Computed values

When Fe4 Ir1 (I4/m, #87) (+1% uniaxial deformation along [110]) is calculated with hybrid DFT (HSE06), the V/N is 13.0 A^3/atom.
When Sn3GeO4 (I4mm) is calculated with rVV10, the V/N is 17.8 A^3/atom.